Q: What does r2SCAN give for the GaN–amorphous Ba$_{0.7}$Zr$_{0.3}$O$_{1.3}$ interface (remark: a learned potential made the glass)?
A: The ρ (insulator) is 5.016 g/cm^3 and the optical dielectric constant of the insulator is 3.474.

Q: What does r2SCAN+rVV10 give for hexagonal CrSb(10$\bar{1}$0) with a cubic ScPt(110) overlayer?
A: The W$_{sep}$ is 2.13 J m-2, the shortest interatomic distance across the interface is 2.65 Å and the work function difference (ScPt minus CrSb) is -1.30 eV.

Q: What does HSE06 with spin–orbit coupling give for Si$_{0.875}$Ge$_{0.03125}$Sn$_{0.09375}$/Si, coherently strained to (001)-oriented Si?
A: The conduction-band edge of Si above that of Si$_{0.875}$Ge$_{0.03125}$Sn$_{0.09375}$ is 0.018 eV, the valence-band edge of Si$_{0.875}$Ge$_{0.03125}$Sn$_{0.09375}$ above that of Si is 0.427 eV, the calculated band gap E$_{g}$ of Si$_{0.875}$Ge$_{0.03125}$Sn$_{0.09375}$ is 0.678 eV and the calculated band gap E$_{g}$ of Si is 1.123 eV.

Q: What does HSE06 with spin–orbit coupling give for CdSeTe (Te fraction 0.5)/ZnMgTe (Zn fraction 0.5), coherently strained to (001)-oriented CdSe$_{0.5}$Te$_{0.5}$?
A: The conduction-band edge of Zn$_{0.5}$Mg$_{0.5}$Te above that of CdSe$_{0.5}$Te$_{0.5}$ is 1.162 eV, the valence-band edge of CdSe$_{0.5}$Te$_{0.5}$ above that of Zn$_{0.5}$Mg$_{0.5}$Te is 0.000 eV, the calculated band gap E$_{g}$ of CdSe$_{0.5}$Te$_{0.5}$ is 1.194 eV and the calculated band gap E$_{g}$ of Zn$_{0.5}$Mg$_{0.5}$Te is 2.357 eV.

Task: estimate the r2SCAN+rVV10 result for fcc Cu(111) with a cubic LaAlO$_{3}$(110) (distorted by relaxation) overlayer (remark: this method missed its lab check).
Answer: out-of-plane high-frequency dielectric constant of the film 4.47

Task: estimate the r2SCAN+rVV10 result for pyrochlore La$_{2}$Zr$_{2}$O$_{7}$(110) with a tetragonal VNi$_{3}$(101) overlayer (remark: this method failed a lab check: work of separation).
Answer: W$_{sep}$ 1.64 J m-2

Q: What does HSE06 with spin–orbit coupling give for InSb/HgMgTe (Hg fraction 0.0625), coherently strained to (110)-oriented InSb?
A: The valence-band edge of InSb above that of Hg$_{0.0625}$Mg$_{0.9375}$Te is 1.355 eV, the calculated band gap E$_{g}$ of InSb is 0.077 eV and the calculated band gap E$_{g}$ of Hg$_{0.0625}$Mg$_{0.9375}$Te is 2.652 eV.

Task: estimate the r2SCAN+rVV10 result for P4/mmm Sr2Nb5O9(001) on P42/mnm MgF2(100).
Answer: shortest interatomic distance across the interface 2.02 Å and interface dipole (ID) -0.81 eV

Q: What does HSE06 with spin–orbit coupling give for Al0.6875Ga0.3125N/Al0.25Ga0.75N on AlN(0001)?
A: The conduction-band edge of Al$_{0.25}$Ga$_{0.75}$N above that of Al$_{0.6875}$Ga$_{0.3125}$N is -0.573 eV, the calculated band gap E$_{g}$ of Al$_{0.6875}$Ga$_{0.3125}$N is 4.797 eV and the calculated band gap E$_{g}$ of Al$_{0.25}$Ga$_{0.75}$N is 3.856 eV.

Q: What does r2SCAN give for O-terminated diamond(001) with a VSi$_{2}$ overlayer?
A: The energy per unit interface area is -1.64 J m-2.

Q: What does r2SCAN give for VNi2Ga on Si(111)?
A: The energy per unit interface area is -0.73 J m-2.

Task: estimate the r2SCAN+rVV10 result for defect chalcopyrite ZnAl$_{2}$Te$_{4}$(100) with a fcc Au(100) overlayer.
Answer: shortest interatomic distance across the interface 2.39 Å and interface dipole (ID) -0.04 eV